A Ga atom (bonded to 4 O; 3.94 Å from the defect) at interstitial H (charge -1; as a hydroxyl; nearest metals In at 2.6 Å, In at 2.7 Å, Ga at 2.8 Å, In at 2.8 Å and In at 3.0 Å) in non-crystalline InGaZnO4 formed by cooling at 270 kelvin per picosecond was studied in r2SCAN meta-GGA (remark: not checked against measurements; a learned potential made the glass; metals trap two of the electrons, and in HSE06 such forms are almost never as stable as charge +1; includes a lasting rearrangement of the glass; without the cell's charged background, about 0.2 eV higher per unit of positive charge; with the core hole its sign may differ), where its Ga 1s XPS binding energy shift (initial-state approximation) referenced to the mean of all Ga sites in the defect-free film equals 0.16 eV and its ΔE_B(Ga 1s, initial state) with respect to the same site in the defect-free cell equals -0.35 eV.
Within r2SCAN meta-GGA, a Ga atom (bonded to 4 O; 3.25 Å from the defect) (the higher in shift of 2 such) at interstitial H (charge -1; as a hydroxyl; nearest metals Zn at 2.2 Å, In at 2.5 Å, In at 2.7 Å, Ga at 3.3 Å and Ga at 3.3 Å) in amorphous In-Ga-Zn oxide (In:Ga:Zn = 3:1:2) (remark: not checked against measurements; a learned potential made the glass; the structure isn't a minimum in HSE06; it may ionize in a larger cell; metals trap two of the electrons, and in HSE06 such forms are almost never as stable as charge +1; includes a lasting rearrangement of the glass; without the cell's charged background, about 0.2 eV higher per unit of positive charge; with the core hole its sign may differ) is found to have a Ga 1s XPS binding energy shift (initial-state approximation) referenced to the mean of all Ga sites in the defect-free film of 0.23 eV and a ΔE_B(Ga 1s, initial state) with respect to the same site in the defect-free cell of 0.29 eV.
A Ga atom (bonded to 4 O and 1 H; to 5 O without the defect; 1.93 Å from the defect) at an O vacancy holding one H (charge +1; as H on metal; the missing O was bonded to 3 Ga; nearest metals Ga at 1.8 Å, Ga at 2.0 Å, Ga at 2.9 Å, Ga at 3.0 Å and Ga at 3.4 Å) in Ga2O3 with an amorphous structure was studied in r2SCAN meta-GGA (remark: not checked against measurements; a learned potential made the glass; without the cell's charged background, about 0.2 eV higher per unit of positive charge; with the core hole its sign may differ), where its Ga 1s XPS binding energy shift (initial-state approximation) referenced to the mean of all Ga sites in the defect-free film equals 0.32 eV and its ΔE_B(Ga 1s, initial state) with respect to the same site in the defect-free cell equals 0.43 eV.
A Ga atom (bonded to 4 O; 2.43 Å from the defect) at interstitial H (charge +1; as a hydroxyl; nearest metals Zn at 2.3 Å, Ga at 2.4 Å, Zn at 2.9 Å, Zn at 3.0 Å and In at 3.0 Å) in amorphous oxide with a metal composition of In:Ga:Zn = 2:1:1 was studied in r2SCAN meta-GGA (remark: not checked against measurements; a learned potential made the glass; the structure isn't a minimum in HSE06; without the cell's charged background, about 0.2 eV higher per unit of positive charge; with the core hole its sign may differ), where its Ga 1s XPS binding energy shift (initial-state approximation) referenced to the mean of all Ga sites in the defect-free film equals -0.14 eV and its ΔE_B(Ga 1s, initial state) with respect to the same site in the defect-free cell equals 0.06 eV.
Within r2SCAN meta-GGA, a Ga atom (bonded to 5 O; 3.28 Å from the defect) at interstitial H (charge -1; as H on metal; nearest metals In at 1.9 Å, In at 1.9 Å, Zn at 3.0 Å, Ga at 3.3 Å and In at 3.4 Å) in amorphous oxide with a metal composition of In:Ga:Zn = 2:2:1 (remark: not checked against measurements; a learned potential made the glass; usually not the lowest form at this charge; without the cell's charged background, about 0.2 eV higher per unit of positive charge; with the core hole its sign may differ) is found to have a Ga 1s XPS binding energy shift (initial-state approximation) referenced to the mean of all Ga sites in the defect-free film of -0.12 eV and a ΔE_B(Ga 1s, initial state) with respect to the same site in the defect-free cell of -0.08 eV.
Within r2SCAN meta-GGA, a Ga atom (bonded to 6 O; 3.29 Å from the defect) at an O vacancy (charge 0; the missing O was bonded to 1 In and 2 Ga; nearest metals Ga at 1.6 Å, In at 1.6 Å, Ga at 2.7 Å, Ga at 3.0 Å and In at 3.2 Å) in amorphous oxide of In and Ga in the atomic ratio 1:1 (remark: not checked against measurements; a learned potential made the glass; with the core hole its sign may differ) is found to have a Ga 1s XPS binding energy shift (initial-state approximation) referenced to the mean of all Ga sites in the defect-free film of -0.11 eV and a ΔE_B(Ga 1s, initial state) with respect to the same site in the defect-free cell of -0.02 eV.
A Ga atom (neighbours O at 1.83, 1.86 and 1.89 Å; H at 1.62 Å; nearest metal Ga at 2.81 Å; 1.62 Å from the defect) at an O vacancy holding one H (charge -1; as H on metal; the missing O was bonded to 2 In, 1 Ga and 1 Zn; nearest metals In at 1.5 Å, In at 1.8 Å, In at 2.6 Å, In at 2.8 Å and Ga at 3.4 Å) in amorphous oxide with a metal composition of In:Ga:Zn = 2:3:1 was studied in r2SCAN meta-GGA (remark: not checked against measurements; a learned potential made the glass; metals trap two of the electrons, and in HSE06 such forms are almost never as stable as charge +1; without the cell's charged background, about 0.2 eV higher per unit of positive charge; with the core hole its sign may differ), where its Ga 1s XPS binding energy shift (initial-state approximation) referenced to the mean of all Ga sites in the defect-free film equals 0.07 eV and its ΔE_B(Ga 1s, initial state) with respect to the same site in the defect-free cell equals 0.24 eV.
Within r2SCAN meta-GGA, a Ga atom (bonded to 4 O; 2.86 Å from the defect) at interstitial H (charge -1; as a hydroxyl; nearest metals In at 2.6 Å, Ga at 2.6 Å, In at 2.6 Å, Ga at 2.9 Å and Ga at 3.3 Å) in amorphous In-Ga-Zn oxide (In:Ga:Zn = 1:2:1) (remark: not checked against measurements; a learned potential made the glass; metals trap two of the electrons, and in HSE06 such forms are almost never as stable as charge +1; includes a lasting rearrangement of the glass; without the cell's charged background, about 0.2 eV higher per unit of positive charge; with the core hole its sign may differ) is found to have a Ga 1s XPS binding energy shift (initial-state approximation) referenced to the mean of all Ga sites in the defect-free film of 0.38 eV and a ΔE_B(Ga 1s, initial state) with respect to the same site in the defect-free cell of 0.12 eV.